{"compound": "HfO2 (monoclinic, (001) orientation) on SiO2 (amorphous)", "system": "Hf atom (bonded to 6 O at 1.91 to 2.20 Å; 6.0 Å from the defect's centre; 1.7 Å into the monoclinic HfO2 from the interface) at interstitial H (charge -1; 4.2 Å into the monoclinic HfO2 from the interface) in a stack", "method": "r²SCAN ΔSCF on HSE06 geometries", "remark": "atoms' shifts narrowly missed their lab check; one small model of the interface; the frozen core made Hf's shifts 21% too large in test molecules", "core-level Hf 4f binding-energy shift (relative to the same atom without the defect) [eV]": -0.14}